* Rh(100) + 7.0 Cl/nm² (adsorbed on the bare surface), cell area 1.15 nm²: r2SCAN+rVV10 (remark: its electronic state is in doubt; r2SCAN+rVV10's magnetism here may be an artefact) number of broken back bonds in the cell 0